First-principles data

1. tetragonal Ti2CuPd5 [I4/mmm, No. 139], -3.6% biaxial strain in the (001) plane, other dimensions held: DFT-r2SCAN spin polarisation near the Fermi level 77.74 %, energy relative to the unstrained cell 53.32 meV/atom, mean in-plane stress, positive in tension -18.08 GPa
2. cubic Cs2CdSnCl6 [Fm-3m, No. 225]: PET-OMat-S (machine-learned potential) shear modulus (Hill average) 11.71 GPa, Young's modulus (Hill average) 30.64 GPa, elastic constant C11 50.31 GPa, elastic constant C12 14.86 GPa, elastic constant C44 8.82 GPa, Poisson's ratio (Hill average) 0.309
3. trigonal BaVPO6 [P312, No. 149], on the lattice of BaVAsO6: DFT-r2SCAN lowest optical phonon at the zone centre (negative if imaginary) -141.3 cm⁻¹, mean electronic relative permittivity 4.335, long-wavelength refractive index (mean over directions) 2.082
4. orthorhombic MoCu5 [Cmmm, No. 65], on the lattice of MoNi5: r2SCAN-L density of states within about 0.2 eV of the Fermi level 0.920 states/eV per atom